{"formula": "trigonal InV2Cl6", "sg": "P-31m", "xc": "r2SCAN+U+rVV10", "field gradient Vzz (In) [×10²¹ V/m²]": -0.46, "field gradient's asymmetry (In)": 0.00, "quadrupole coupling size (In) [MHz]": 8.54, "highest NQR line (In) [MHz]": 1.42, "field gradient Vzz (V) [×10²¹ V/m²]": -0.03, "field gradient Vzz (Cl) [×10²¹ V/m²]": -9.01}